## Tl2UTe2Br2 (P-1)
HSE results
computed E_g: 1.49 eV

## Ba2CuAu2 (C2/m)
r²SCAN results
bulk modulus B: 39 GPa

## AgInHfTe3 (Cmcm)
r²SCAN+rVV10 results
conduction-band effective mass: 0.37 mₑ

## C13H17N3OS (P-1)
r²SCAN+rVV10 results
volume per atom: 8.9 Å³/atom

## AgTe2S (Cm)
r²SCAN+rVV10 results
450 nm reflectance: 61 %
550 nm reflectance: 59 %
633 nm reflectance: 56 %
650 nm reflectance: 55 %

## YMgAl3 (Cmcm)
r²SCAN results
mean interband ε″ (800–2500 nm): 45

## Y2Zn2Te (R-3m)
r²SCAN results
density of states at the Fermi level with spin-orbit coupling: 0.77 per eV per atom

## Ti5Co6In (Cmmm)
r²SCAN results
d ln M/d ln V: 1.90
bulk modulus under hydrostatic loading: 160 GPa